MACE-MPA-0+D3(BJ) (machine-learned potential) run on KO6ScTi2 [P4/mmm] finished: bulk modulus B0 = 188 GPa